DFT results

Task: estimate the PBEsol result for U2Co2Sn in P4/mbm.
Answer: formation energy -0.16 eV per atom

Task: estimate the rMS-RPBEl result for Hf3ZrO8 in Pm (remark: doubtful: it includes the strain energy of another functional's geometry).
Answer: formation energy -3.23 eV per atom

Task: estimate the PET-OMAD-S+D3(BJ) (machine-learned potential) result for trigonal Rb2NaIrBr6 in P-3m1.
Answer: formation energy -1.36 eV per atom

Q: What does r2SCAN+SOC give for rhombohedral CaPtAl2 in R3m (remark: doubtful: it includes the strain energy of another functional's geometry)?
A: The formation energy is -0.85 eV per atom.

Q: What does BEEF-vdW give for trigonal Ru2Cu7Al3 in P3m1?
A: The formation energy is -0.14 eV per atom.

Task: estimate the PET-OMAD-S (machine-learned potential) result for tetragonal Mg3SnSe4 in I-42m.
Answer: formation energy -0.91 eV per atom

Task: estimate the SCAN+rVV10 result for monoclinic Fe3Co8Pd2 in C2/m (remark: doubtful: it includes the strain energy of another functional's geometry).
Answer: formation energy -0.05 eV per atom

Q: What does PET-OMat-S (machine-learned potential) give for Cd2ZnHg3S5Te in P1?
A: The formation energy is -0.38 eV per atom.

Q: What does MS-B86bl give for TiIrGe in Pnma (remark: doubtful: it includes the strain energy of another functional's geometry)?
A: The formation energy is -0.79 eV per atom.

Q: What does SevenNet-0 (machine-learned potential) give for tetragonal SrCa2Al in P4/mmm?
A: The formation energy is -0.06 eV per atom.

Q: What does AM05 give for tetragonal Cu3Sc3SiSe8 in P-4 (remark: doubtful: it includes the strain energy of another functional's geometry)?
A: The formation energy is -0.81 eV per atom.

Task: estimate the r²SCAN result for SrCaGa2 in Amm2 (remark: doubtful: it includes the strain energy of another functional's geometry).
Answer: formation energy -0.47 eV per atom

Task: estimate the PET-MAD-S 1.6 (machine-learned potential) result for Ag5Cu in Amm2.
Answer: formation energy 0.07 eV per atom

Task: estimate the LDA result for a sheet of monoclinic InAlS3 in C2/m (1 monolayer).
Answer: formation energy -0.84 eV per atom

Q: What does PBEsol give for trigonal Ba2Sr2Zn3F14 in P3?
A: The formation energy is -3.23 eV per atom.

Task: estimate the r2SCAN+D3(BJ) result for a sheet of HfSTe in P2/m (1 layer).
Answer: formation energy -1.33 eV per atom

Q: What does r²SCAN give for In5GaN6 in Cm?
A: The formation energy is -0.16 eV per atom.

Q: What does MS-PBEl give for SrLaSi4 in I-4m2 (remark: doubtful: it includes the strain energy of another functional's geometry)?
A: The formation energy is -0.45 eV per atom.

Q: What does PET-OMat-S (machine-learned potential) give for rhombohedral ZrNbFe3Co in R3m (remark: not the ground state)?
A: The formation energy is -0.21 eV per atom.

Q: What does r²SCAN give for triclinic Zn6S2TeSe3 in P1?
A: The formation energy is -0.82 eV per atom.

Q: What does GAM give for orthorhombic MgHg3SeTe3 in Pmm2?
A: The formation energy is -0.18 eV per atom.

Q: What does PBEsol+SOC give for hexagonal ZrPtAl in P-62m?
A: The formation energy is -1.06 eV per atom.

Task: estimate the PBEsol result for orthorhombic W2SiGe3 in Amm2.
Answer: formation energy 0.12 eV per atom

Q: What does PBEsol give for tetragonal Nb2RhCo2 in P4/mbm?
A: The formation energy is -0.28 eV per atom.